Q: What does ωB97M-V//ωB97X-D3(BJ) give for dissociative electron ionisation of an isolated SnI3 molecule giving neutral SnI2, I⁺ and 2 outgoing electrons (remark: not checked against measurements)?
A: The 0 K thermochemical threshold energy is 11.28 eV.

Q: What does B2GP-PLYP-D3(BJ)//ωB97X-D3(BJ) give for the gas-phase dissociative ionization e⁻ + Sn(nBu)Cl2 → SnCl2 + nBu⁺ (rearranged) + 2 e⁻ (remark: not checked against measurements)?
A: The 0 K thermochemical threshold energy is 7.90 eV.

Task: estimate the r2SCAN-D4//ωB97X-D3(BJ) result for the gas-phase dissociative electron attachment e⁻ + ZrF4(NMe3) → ZrF3(NMe3)⁻ + F (remark: not checked against measurements).
Answer: 0 K thermochemical threshold energy 6.55 eV

Task: estimate the PBE0-D3(BJ)//ωB97X-D3(BJ) result for gas-phase PH3⁺ formation via e⁻ + InCl3(PH3) → InCl3 + PH3⁺ + 2e⁻ (remark: not checked against measurements).
Answer: 0 K thermochemical threshold energy 10.46 eV

Q: What does r2SCAN-D4//ωB97X-D3(BJ) give for the production of O2CH⁻ plus Ga(O2CH) by dissociative attachment of a free electron to vapor-phase Ga(O2CH)2 (remark: not checked against measurements)?
A: The 0 K thermochemical threshold energy is -0.88 eV.

Task: estimate the PBE0-D3(BJ)//ωB97X-D3(BJ) result for the gas-phase dissociative ionization e⁻ + SnCl2 → SnCl⁺ + Cl + 2 e⁻ (remark: not checked against measurements).
Answer: 0 K thermochemical threshold energy 11.11 eV

Task: estimate the PBE0-D3(BJ)//ωB97X-D3(BJ) result for the gas-phase dissociative electron attachment e⁻ + TiCl3(NEtMe) → TiCl3⁻ + NEtMe (remark: not checked against measurements).
Answer: 0 K thermochemical threshold energy 0.96 eV

Q: What does r2SCAN-D4//ωB97X-D3(BJ) give for the gas-phase dissociative electron attachment e⁻ + n-C4H10 → CH3CHCH2CH3 + H⁻ (parent molecule: butane) (remark: not checked against measurements)?
A: The 0 K thermochemical threshold energy is 3.22 eV.

Q: What does ωB97M-V//ωB97X-D3(BJ) give for the gas-phase ion-pair formation e⁻ + InMe2(NCO) → InMe(NCO)⁺ + CH3⁻ + e⁻ (remark: not checked against measurements)?
A: The 0 K thermochemical threshold energy is 9.60 eV.

Task: estimate the ωB97M-V//ωB97X-D3(BJ) result for electron-impact cracking of Sb(NH2)3 gas to Sb(NH2)2⁺ + NH2 + 2e⁻ (remark: not checked against measurements).
Answer: 0 K thermochemical threshold energy 9.34 eV

Q: What does PBE0-D3(BJ)//ωB97X-D3(BJ) give for the gas-phase dissociative ionization e⁻ + SnMe(OMe)3 → Sn(OMe)3⁺ + CH3 + 2 e⁻ (remark: not checked against measurements)?
A: The 0 K thermochemical threshold energy is 10.38 eV.

Task: estimate the B2GP-PLYP-D3(BJ)//ωB97X-D3(BJ) result for the gas-phase dissociative electron attachment e⁻ + EtCHO → CH2CHO + CH3⁻ (parent molecule: propanal) (remark: not checked against measurements).
Answer: 0 K thermochemical threshold energy 3.54 eV